| Formula | Space group | Method | Elastic constant (C11) [GPa] | Elastic constant (C12) [GPa] | Elastic constant (C13) [GPa] | Elastic constant (C33) [GPa] | Elastic constant (C44) [GPa] | Elastic constant (C15) [GPa] |
|---|---|---|---|---|---|---|---|---|
| ScTiRuO₆ | P3̄1c | r2SCAN | 344 | 151 | 131 | 220 | 98.4 | 8.3 |